{"compound": "Ga₃PtLa₂", "space_group": "Imm2, orthorhombic", "method": "TM", "near-Fermi-level density of states (DOS, window half-width ≈ 0.2 eV) [states/eV per atom]": 0.749}
{"compound": "Ce₂O₂S", "space_group": "P3̄m1, trigonal", "method": "DFT (PBEsol)", "near-Fermi-level density of states (DOS, window half-width ≈ 0.2 eV) [states/eV per atom]": 2.086, "spin polarization near the Fermi level [%]": 84.29, "maximum site-projected spin moment [Bohr magnetons]": 0.849}
{"compound": "SrErAu2Ga2", "space_group": "P-3m1", "method": "DFT (PBEsol)", "near-Fermi-level density of states (DOS, window half-width ≈ 0.2 eV) [states/eV per atom]": 1.442, "spin polarization near the Fermi level [%]": -60.60, "maximum site-projected spin moment [Bohr magnetons]": 2.547}
{"compound": "InV₄C₂Sb", "space_group": "P6̄m2, hexagonal", "method": "mBEEF", "near-Fermi-level density of states (DOS, window half-width ≈ 0.2 eV) [states/eV per atom]": 0.685}